{"formula": "Ag3RbSeBr2", "sg": "Cmme, no. 67", "xc": "r²SCAN", "net magnetic moment [μB per atom]": 0.00}
{"formula": "half-Heusler FeTaSb", "xc": "r²SCAN", "net magnetic moment [μB per atom]": 0.00}
{"formula": "Ge2SiO6", "sg": "P-31m, no. 162", "xc": "r²SCAN", "net magnetic moment [μB per atom]": 0.00}
{"formula": "K2HfCl6", "sg": "Fm-3m", "xc": "r2SCAN+rVV10", "net magnetic moment [μB per atom]": 0.00}
{"formula": "Li2Ti2ON2", "sg": "R3m", "xc": "r²SCAN", "net magnetic moment [μB per atom]": 0.00}
{"formula": "Li2Na2K2Te5", "sg": "Imm2, no. 44", "xc": "r²SCAN", "net magnetic moment [μB per atom]": 0.00}
{"formula": "MgGe2As2", "sg": "I4_1/amd, no. 141", "xc": "r²SCAN", "net magnetic moment [μB per atom]": 0.00}
{"formula": "NaAsS2", "sg": "P2_1/c, no. 14", "xc": "r2SCAN+rVV10", "net magnetic moment [μB per atom]": 0.00}
{"formula": "Bi8Te3", "sg": "R-3m", "xc": "rev-vdW-DF2", "net magnetic moment [μB per atom]": 0.00}
{"formula": "Pt3Na2Se4", "sg": "Fmmm, no. 69", "xc": "r2SCAN+rVV10", "net magnetic moment [μB per atom]": 0.00}
{"formula": "Zn2ThLa", "sg": "P4/mmm, no. 123", "xc": "r²SCAN", "remark": "the magnetic order is undecided", "net magnetic moment [μB per atom]": 0.04}
{"formula": "Al3Ga2OsTh3", "sg": "P-62m, no. 189", "xc": "r²SCAN", "net magnetic moment [μB per atom]": 0.00}
{"formula": "Sr2CrSbO6", "sg": "R-3", "xc": "r²SCAN", "remark": "the magnetic order is undecided", "net magnetic moment [μB per atom]": 0.00}
{"formula": "rubidium dititanate (Rb2Ti2O5)", "sg": "C2/m, no. 12", "xc": "r2SCAN+rVV10", "net magnetic moment [μB per atom]": 0.00}
{"formula": "strontium metaniobate (SrNb2O6)", "sg": "R3, no. 146", "xc": "r²SCAN", "net magnetic moment [μB per atom]": 0.00}
{"formula": "LiScC2N4", "sg": "C2/m, no. 12", "xc": "GGA-PBEsol", "net magnetic moment [μB per atom]": 0.00}